First-principles data

Formula & Space group & Case & Functional & Remark & Result \\
\hline
Bi1 Sb1 Se3 & #160 & 2D slab, 2-layer slab & r²SCAN & doubtful & electron affinity 4.90 eV \\
ordered PtGe$_{0.5}$Si$_{0.5}$ & #11 & - & LDA & - & density of states within about 0.2 eV of the Fermi level 0.269 states/eV per atom \\
Ba1 Hf1 O6 Sr1 Ti1 & #216 & - & r²SCAN & - & calculated band gap 2.87 eV \\
C4 Ta3 Ti1 & #123 & vanadium incorporated on the titanium sublattice, 1-in-4 replacement & PBEsol & - & lattice constant a 3.116 Å; lattice constant c 8.804 Å; mean distance from the doped site to its 6 nearest neighbours 2.176 Å; change in volume per atom -0.508 % \\